DFT results

formula & symmetry & system & theory & remark & result & expt. \\
\hline
Al$_6$Th$_2$Tb & P6/mmm & - & r2SCAN & - & volume 22 Å³/atom & - \\
CaNH & P4/nmm & - & r2SCAN & - & formation energy -0.8 eV/atom & - \\
ThIr2B2 & Fddd & (111) surface & RPBE & - & energy of CH4's fragments side by side in RPBE -0.03 eV & - \\
HfAc$_2$Te$_5$ & Pnma & point defect H$_{\mathrm{i}}$ & the study of a defect (r2SCAN, against HSE06's band edges) & - & defect's formation energy in mid-gap, under the growth that favours it 1.42 eV; formation energy of interstitial H⁺ at the valence-band top 1.08 eV & - \\
ZnLaSb$_2$ & P4/nmm & - & r2SCAN+rVV10 & - & formation energy -0.8 eV/atom & - \\
VPbO$_3$Cl & Pca2$_1$ & treated as non-magnetic & r2SCAN+rVV10 & - & density 6.26 g/cm³; cohesive energy 5.08 eV/atom & - \\
strained GaIn$_3$As$_4$ with ε = −2% & - & - & golden rule with model ε(q) on k·p from HSE with spin-orbit coupling, exact exchange interpolated by composition & - & log10 of the direct electron Auger coefficient Cn -28.48 cm⁶/s & - \\
Cu$_4$KSb$_2$ & R$\bar{3}$m & - & r2SCAN & - & net magnetic moment 0.0 μB/atom & - \\
BaAg2GeS4 & I-42m & element: Ag & r2SCAN, harmonic & - & lowest optical phonon at Γ (negative if imaginary) by r2SCAN -12 cm⁻¹; highest phonon at Γ without the LO shift by r2SCAN 389 cm⁻¹; lowest phonon among the waves that double the cell (negative if imaginary) by r2SCAN 20 cm⁻¹; most imaginary phonon (negative, or 0 if there is none) by r2SCAN -12 cm⁻¹; top of the phonon spectrum by r2SCAN 409 cm⁻¹ & - \\
ZrPSe & P4/nmm & - & r2SCAN+rVV10 & - & formation energy -1.3 eV/atom & - \\
NiBaP & Pnma & - & r2SCAN & - & formation energy -1.0 eV/atom & - \\
PbGeO$_3$ & R$\bar{3}$ & - & r2SCAN+rVV10 & - & formation energy -1.7 eV/atom & - \\
Rh$_3$ScBa$_2$ & R$\bar{3}$m & - & r2SCAN & - & density 7.87 g/cm³; energy above competing phases 189 meV/atom; cohesive energy 4.38 eV/atom; states at Fermi level 0.55 per eV per atom & - \\
HfO2: polar orthorhombic HfO2 with 1 N, 1 Y and 1 H added, and 1 Hf and 1 O removed, in charge state −1, structure 26fbb9 & - & - & r2SCAN & - & energy from the start -0.91 eV & - \\
4H-SiC crystal grown in hydrogen (10^−1 bar, 2200 °C, anion share 1) with Al incorporated at 10^17.8 cm⁻³ and then heat-treated at 1200 °C & - & - & VASP (PBEsol with hybrid band edges) & hydrogen from H2 or its compound with the anion, whichever gives it the lower chemical potential; in holes, at the solubility limit & log10 of the doping limit per cm³ 18.02 & - \\
PuS & R$\bar{3}$m & - & the Hubbard-I limit (on PBEsol, with multiplets scaled as the lanthanides' are) & - & f ion's valence in the Hubbard-I limit 3; energy to bring an electron from the filled bands into the f shell, in the Hubbard-I limit 1.6 eV & - \\
TlCl3 & Cmcm & - & r2SCAN+rVV10 & - & density 5.06 g/cm³; energy above competing phases 78 meV/atom; cohesive energy 2.43 eV/atom & TlCl3 (C2/m): density = 4.7 g/cm³ (298 K), cohesive energy = 2.23 eV per atom (heats of formation) \\
TaS$_2$Cl$_2$ & C2/m & - & r2SCAN+rVV10 & - & density 4.88 g/cm³; energy above competing phases 25 meV/atom; cohesive energy 4.66 eV/atom & - \\
P-doped ZnTe (10^17.05 cm⁻³) grown at 720 °C with an anion share of 1 & - & - & VASP (PBEsol with hybrid band edges) & - & log10 of the holes per cm³ 17.16; acceptor level 0.0447 eV; log10 of the compensating charge per cm³ 13.61; supersaturation -0.249 eV & - \\
TlCo$_2$As$_2$ & I4/mmm & - & r2SCAN & - & density 8.19 g/cm³; energy above competing phases 79 meV/atom; cohesive energy 3.54 eV/atom; states at Fermi level 0.56 per eV per atom & - \\
Au deposited on Pd(100) at 365 K and 0.1 ML/s & - & - & PBE hop and exchange barriers with kinetic Monte Carlo & - & atoms swapped into the seed 0.0 % & - \\
orthorhombic BeSiN$_2$ & - & - & HSE06 & - & calculated least direct gap 6.66 eV & - \\
AuKF$_6$ & R$\bar{3}$ & - & DD-r2SCANH with spin-orbit coupling & - & calculated band gap 7.2 eV & - \\
SnCuCsBr$_6$ & P1 & - & r2SCAN+rVV10 & - & volume 32 Å³/atom & - \\